According to DFT (r2SCAN), Ge solute at the Σ11 (332)/[1-10] symmetrical tilt grain boundary of bcc Mo (one segregated atom for every 0.93 nm² of boundary) (remark: not checked against measurements) has a surface segregation energy from a substitutional site in bulk Mo, solute at its most stable site on either fracture surface (negative if bound) of -1.98 eV.
According to DFT (r2SCAN), Hf at the coincidence boundary between Mo (001) and TiN (001) (one solute per 0.79 nm² of interface, lattice-matched at 8:9 surface cells with a 45° twist, mismatch strain of -0.7% and -0.7% taken up by TiN) (remark: not checked against measurements; an idealized interface, with no sites tried inside the TiN) has a surface segregation energy, substitutional solute in bulk Mo to the TiN fracture surface, negative if bound of 3.31 eV.